amorphous SiO2 with 4.1 OH per nm², reaction [C2H5O]* + MoCl5 → Cl* + [C2H5O]MoCl4 at a full inhibitor layer of ethanol (bound by EtOH + OH* → C2H5O* + H2O; 3.4 per nm²), 1.45 nm² cell, gas at 10 Pa | transition-state theory on optB88-vdW//r²SCAN+rVV10 (remark: not checked against measurements; one patch of a glass that a learned potential made; the slab has a lower form; with estimated vibrations) | activation energy for reaction out of the adsorbed state from the Arrhenius equation at 400 °C: 1.05 eV | lg(k/s⁻¹) for the reaction starting from the adsorbed state, 400 °C: 3.3 | decadic logarithm of the reverse reaction rate constant, k in s⁻¹, at 400 °C: 4.2 | log10 of the desorption rate constant of the gaseous product in s⁻¹ at 400 °C: 13.0 | log10 of the reaction probability at 400 °C: -8.0